First-principles data

gaseous Hf(NMe2)3(OH)⁺, doublet, cation of: tris(dimethylamido)(hydroxo)hafnium
functional: ωB97X-D3(BJ)
min. Hf-N distance (centre to ligand): 1.997 angstrom
max. central atom-ligand distance d(Hf-N): 2.236 angstrom
R_Hf–O: 1.922 angstrom
min ∠N-Hf-N: 98 degrees
largest angle subtended at Hf by two N atoms: 115 degrees
smallest angle between Hf–N and Hf–O bonds at the same Hf atom: 105 degrees

Al(CH3)2Cl + HCl → Al(CH3)Cl2 + CH4 TS (protolysis, gas phase), on the S = 0 spin surface
functional: ωB97X-D3(BJ)
length of the Al-C bond being cleaved: 2.03 angstrom
breaking-bond Al-C MBO: 0.84
length of the H-Cl bond being cleaved: 1.43 angstrom
breaking-bond H-Cl MBO: 0.63
length of the developing aluminum–chlorine bond: 2.43 angstrom
Mayer bond order of the forming Al-Cl bond: 0.50

a-InGaZnO4 (cooling rate 3 K/ps), O atom (bonded to 1 In and 4 Zn at 1.96 to 2.40 Å), quenched sample no. 5, free of defects
functional: LAK on r²SCAN geometries
remark: such values missed their lab check; a learned potential made the glass
¹⁷O C_Q: -2.02 MHz

gas-phase dissociative ionization e⁻ + SiMe2(NHMe) → SiMe2 + NHMe⁺ (rearranged) + 2 e⁻
functional: ωB97M-V//ωB97X-D3(BJ)
remark: not checked against measurements
thermochemical reaction threshold ΔE(0 K): 8.97 eV

gas-phase dissociation InBr3(thf)⁻ → InBr3⁻ + THF, thf: tetrahydrofuran
functional: ωB97M-V//ωB97X-D3(BJ)
remark: not checked against measurements
dissociation energy at 0 K: 0.27 eV

initially bare Si(100), with buckled dimers (p(2×2)), after adding 10.2 Cl per nm², one impact of a neutral 25 eV Ar atom, incident along the normal, aimed at a point 0.1 Å from the middle of the widest gap between the top atoms, on a line that passes 0.29 Å from Cl 1.1 Å below the top and 0.60 Å from Si 3.0 Å below the top, slab at 0 K, depths below the host's highest atom, negative above it
functional: r²SCAN molecular dynamics
remark: one trajectory, not a mean
kinetic energy (KE) of the substrate atoms at a simulation time of 60.1 fs: 16.59 eV
kinetic energy (KE) of the substrate atoms at a simulation time of 91.1 fs: 11.72 eV
kinetic energy (KE) of the substrate atoms at a simulation time of 164.9 fs: 8.05 eV
kinetic energy (KE) of the substrate atoms at a simulation time of 200.9 fs: 7.25 eV
kinetic energy (KE) of the substrate atoms at a simulation time of 236.9 fs: 8.46 eV
kinetic energy (KE) of the substrate atoms at a simulation time of 308.9 fs: 7.04 eV

reaction Al(CH3CH(CH2)CH3)3Cl* + ScCp2* → Sc(CH3CH(CH2)CH3)Cp2* + Al(CH3CH(CH2)CH3)2Cl* on Al/Sc-terminated Al3Sc(111)
functional: harmonic transition-state theory on rev-vdW-DF2
remark: this method missed its lab check on barriers; a pose with a barely broken bond is lower
log10(k_rev/s⁻¹) at 300 °C, per site at unit coverages: -1.8

an O vacancy with added 2 F near the interface of amorphous Al2O3 on amorphous InGaZnO4, 2.5 Å into the amorphous InGaZnO4 from interface 2
functional: DFT-r2SCAN
remark: one site in one model; shallow levels aren't counted
q for E_VBM ≤ EF ≤ E_CBM in a-InGaZnO4: 0.00 e

gaseous Ta(OH)2, name: dihydroxotantalum
functional: CCSD(T)//ωB97X-D3(BJ)
remark: not checked against measurements; a ground state's spin is unsure
ionization energy without geometry relaxation: 7.20 eV
adiabatic IE: 7.08 eV
EA (vertical): 0.34 eV
adiabatic electron affinity: 0.48 eV

Al in place of one Ir atom in the top plane of the stepped Ir(211) surface
functional: BEEF-vdW on rescaled rev-vdW-DF2 geometries
remark: the same calculation in rev-vdW-DF2 missed its lab check on pure metals
E_sub (Al replacing Ir, solid Al and Ir as references): -2.08 eV
E_seg (vs. equivalent site 4.6 Å deep, negative when this site is preferred): -0.76 eV

gas-phase reaction PH2(NEtMe) → PH + HNEtMe
functional: transition-state theory on ωB97M(2)//PBE0-D3(BJ)
remark: not checked against measurements; the products need a change of spin
log10 of the HPL rate constant k∞ in s⁻¹ at 200 °C: -10.9
log10 of the HPL rate constant k∞ in s⁻¹ at 300 °C: -6.7
log10 of the HPL rate constant k∞ in s⁻¹ at 400 °C: -3.7

an N dangling bond (backed by two Si) with added H near the interface of SiO2 on Si3N4, 6.6 Å into the amorphous Si3N4 from interface 2
functional: DFT-HSE06
remark: one site in one model; a lower structure may be missing; not checked against measurements
reaction energy of passivation with H2 as the atomic reservoir, EF at midgap of amorphous Si3N4 (negative if exothermic): -1.71 eV

Pca2_1 Hf0.5Zr0.5O2:(La,Si) with 6.25% La and 3.12% Si on the cation sublattice and 1.56% charge-compensating V_O on the O sublattice, no applied stress, Zr15Hf14La2SiO63 quasirandom supercell (one configuration), homogeneous reversal via polar-spacer layer interchange
functional: r²SCAN+rVV10
remark: not checked against measurements; includes an atom's hop to another site
ferroelectric switching barrier: 55.1 meV per formula unit
energy difference between the reversed and initial states at fixed dopant positions: 5.4 meV per formula unit
half the switched polarization along c: 48.6 μC/cm²

reaction AlCpI2* → AlI2* + (Cp)* on Al-terminated Al3Ta(110)
functional: harmonic transition-state theory on r²SCAN+rVV10//rev-vdW-DF2
remark: the same calculation in rev-vdW-DF2 missed its lab check on barriers
log₁₀ of the forward rate constant kf (s⁻¹) at 200 °C: 7.5
log₁₀ of the forward rate constant kf (s⁻¹) at 300 °C: 8.4
log₁₀ of the forward rate constant kf (s⁻¹) at 400 °C: 9.1
log10(k_rev/s⁻¹) at 300 °C, per site at unit coverages: 10.6
base-10 logarithm of the reactive sticking coefficient at 300 °C: 0.0

Cl-transfer step from adsorbed AlHCl to the Cu(111) surface, AlHCl* → AlH* + Cl*
functional: rev-vdW-DF2
remark: this method missed its lab check
barrier height from the adsorbed reactant to the transition state: 0.47 eV

substrate-free Hf0.5Zr0.5O2 film 6 cation layers thick, cut parallel to the (-111) plane of the monoclinic P21/c crystal, Hf and Zr in alternate planes, bare, doped with 1 Ge for Hf per 44 Å² cell, dopants in the middle layers
functional: one-shot HSE06 on r²SCAN+rVV10 orbitals and geometries
remark: not checked against measurements
Ge dopant formation energy with rutile GeO2 as source and monoclinic HfO2 as sink: 1.132 eV per Ge

AuAl2 (Fm-3m), fluorite-type structure, in tension along [100], other stresses relaxed
functional: DFT-PBEsol
remark: past the first instability in r2SCAN
true stress σ at a tensile strain of 17.5%: 11.8 GPa
true stress σ at a tensile strain of 20%: 13.6 GPa
true stress σ at a tensile strain of 22.5%: 15.2 GPa
true stress σ at a tensile strain of 25%: 16.6 GPa
true stress σ at a tensile strain of 27.5%: 17.9 GPa
true stress σ at a tensile strain of 30%: 19.1 GPa

a-Si:H supercell of composition H12Si108 (hydrogen atomic fraction 10%), one NH3 molecule, one simulation cell's bottleneck, ring of 17 Si atoms, centered 0.81 Å from the closest atom of the pristine glass, closest contact H···H = 1.64 Å
functional: r²SCAN on r²SCAN+rVV10 geometries
remark: not checked against measurements; a learned potential made the glass; for the intact gas, which may also react with the glass
energy barrier for permeation from the gas phase to the highest saddle point on the most favourable path through the glass: 1.30 eV
migration energy Em (deepest site to the peak of the lowest-barrier path across the glass): 2.27 eV

zinc-blende SiGe, Si_i defect, an ordered alloy, charge -1, spin 1/2, about C1 symmetry, nucleus: Ge with 2 Ge at 2.39 to 2.59 Å and 2 Si at 2.53 to 2.55 Å, part of the defect and with the most spin
functional: PBEsol on HSE06 geometries
remark: the state is in doubt; probably depends on the cell's size
N↑ − N↓ in the atom's Voronoi cell: 0.102 electrons

(10-10)-oriented GaN with an otherwise clean surface and −3.0% in-plane biaxial strain, reaction NH3(g) + CH3* → NH2* + CH4(g) (exchange with a surface group; the molecule's H atom bonds to the surface group's C atom, and the rest of the molecule stays on the surface) at a surface Ga atom, H on an adjacent N, 1.24 nm² surface cell
functional: RPBE//r²SCAN+rVV10
remark: not checked against measurements
forward reaction barrier from the adsorbed state: 1.57 eV
ETS − E(separated reactants): 0.53 eV
reverse barrier height with respect to the products in their adsorbed state: 1.08 eV

gas-phase reaction Sn(tBu)(NMe2)3 → Sn(NMe2)3 + tBu
functional: a collision-limit estimate on CCSD(T)//PBE0-D3(BJ)
remark: not checked against measurements
upper-bound log10 k(p→∞) at 200 °C, with k in s⁻¹: -4.8
upper-bound log10 k(p→∞) at 300 °C, with k in s⁻¹: -0.4
upper-bound log10 k(p→∞) at 400 °C, with k in s⁻¹: 2.7

gas-phase reaction AlH2Me → AlHMe + H
functional: ωB97M-V//PBE0-D3(BJ)
remark: not checked against measurements
BDE_298: 361.4 kJ/mol
free energy change ΔG for the reaction at 298 K, 1 bar: 325 kJ/mol
free energy change ΔG for the reaction at 500 K, 1 bar: 299 kJ/mol
free energy change ΔG for the reaction at 700 K, 1 bar: 272 kJ/mol

fluorite calcium difluoride, Li diffusing interstitially, path: the lowest for long-range travel, charge +1
functional: DFT-PBEsol
remark: not checked against measurements
minimum eigenvalue of ΔPij = Pij(saddle) − ⟨Pij(ground state)⟩, averaged over orientations, P being the elastic dipole tensor (positive for expansion): 1.9 eV
ΔP2 (ΔP1 ≤ ΔP2 ≤ ΔP3), principal values of the saddle-point elastic dipole minus the orientation-averaged ground-state dipole, positive = expansive: 4.1 eV
largest eigenvalue of ΔPij = Pij(saddle) − ⟨Pij(ground state)⟩ averaged over orientations (positive for lattice expansion): 10.3 eV

freestanding (10-10)-oriented α-Al2O3 (corundum structure, R-3c) film 12 cation layers thick, 4.8 x 4.8 x 13.0 Å reference cell for hkl, uncovered surfaces
functional: r²SCAN+rVV10
remark: not checked against measurements
surface energy (mean of both faces): 2.66 J/m²
energy relative to the bulk α (corundum, R-3c) phase: 425.8 meV per cation
magnitude of the vacuum potential step across the slab: 0.00 eV